Q: What does r2SCAN meta-GGA give for Fe4Ta4Si7 [I4/mmm]?
A: The crystal density is 9.69 g/cm^3, the formation energy with respect to competing phases is -8 meV atom⁻¹, the E_coh per atom is 6.02 eV/atom and the D(EF) is 0.45 per eV per atom.

In the lab, CdSe (cadmoselite, wurtzite type, P63mc) shows a density of 5.66 g/cm³ (X-ray density).
Task: estimate the vdW-DF-cx result for CdSe [P3221].
Answer: crystal density 6.62 g/cm^3 and formation energy with respect to competing phases 44 meV atom⁻¹